Calculations on an O vacancy in amorphous In-Ga-Zn oxide (In:Ga:Zn = 2:1:2) with HSE06 (relaxed in HSE06) (remark: a learned potential made the glass; not checked against measurements; the RPA puts such levels lower in energy) yield a sample-to-sample standard deviation of the ε(+2/0) charge transition level, each charge state at its most stable site of 0.13 eV.